Calculated properties

formula	symmetry	case	functional	remark	result
V2CrAl	P42/mmc	-	DFT-r2SCAN	-	density 5.777 g/cc; mean nearest-neighbor separation 2.376 Å; unit cell dimension a 4.662 Å; length of lattice vector c 4.784 Å; average distance from Cr to its 14 nearest neighbors 2.719 Å
K2AlInSb2	P2/m	2 + 2 superlattice	DFT-PBEsol	-	theoretical band gap 0.25 eV
TaNbMn2Fe2	Pmma	2 + 2 superlattice	DFT-PBEsol	-	average DOS within approximately ±0.4 eV of the Fermi level 1.408 states/eV per atom
AlGaSnBi2	P4/nmm	1 + 1 superlattice	MS-PBEl	doubtful: it includes the strain energy of another functional's geometry	E_form 0.14 eV atom⁻¹
CaTiSb2	R-3m	-	DFT-HSE06	-	theoretical band gap 0.00 eV
Cu2AuGaSe2S2	Fmm2	1 + 1 superlattice	DFT-HSE06	-	average DOS within approximately ±0.4 eV of the Fermi level 0.480 states/eV per atom
Mg2Pd3Au3	Pmm2	1 + 1 superlattice	DFT-r2SCAN	-	density 12.23 g/cc; mean nearest-neighbor separation 2.817 Å; unit cell dimension a 4.606 Å; lattice parameter b 5.705 Å; length of lattice vector c 4.952 Å; average distance from Pd to its 12 nearest neighbors 2.842 Å
K4Sn2Ge2As2SbP	Cm	1 + 1 superlattice	DFT-r2SCAN	-	density 3.849 g/cc; mean nearest-neighbor separation 2.868 Å; unit cell dimension a 26.27 Å; lattice parameter b 4.068 Å; length of lattice vector c 7.051 Å; lattice parameter β (conventional cell) 105.5 °